## ZnCdSSe (R3m, rhombohedral)
PET-OMat-S (machine-learned potential) results
enthalpy of formation: -0.6 eV per atom

## Zn2SeS (P3m1), (11-20) surface, 9.7 Å film
GGA-PBEsol results
conduction band minimum below the vacuum level: 3.7 eV